Computed values

LDA gives ZnSnO2 (P-4m2) a mass density of 6.352 g/cc, an average nearest-neighbor distance of 2.068 Å, a length of lattice vector a of 3.256 Å, a c of 10.66 Å and an average distance from the Sn site to its 4 nearest neighbors of 2.282 Å.